Calculated properties

Task: estimate the r²SCAN+D3(BJ) result for beta-Li2SO4 [P21/c].
Answer: calculated band gap 7.04 eV